| Formula | Space group | Functional | Result | experimental value |
|---|---|---|---|---|
| GeS2 | I-42d | r2SCAN | density 3.12 g/cm³; energy above competing phases 7 meV/atom; cohesive energy 3.64 eV/atom | GeS2 (orthorhombic, Fdd2): density = 3.01 g/cm³ (298 K); GeS2 (phase not stated): cohesive energy = 3.63 eV per atom (heats of formation) |
| ZnBeTe2 | Pna21 | r2SCAN | density 5.38 g/cm³; energy above competing phases 11 meV/atom; cohesive energy 2.96 eV/atom | - |
| Pb2CoTaO6 | Fm-3m | r2SCAN | density 10.40 g/cm³; energy above competing phases 94 meV/atom; cohesive energy 5.42 eV/atom | - |
| MgZr7TaAl2Pb4N4 | Pm | r2SCAN | density 8.24 g/cm³; cohesive energy 5.48 eV/atom; states at Fermi level 0.359 per eV per atom | - |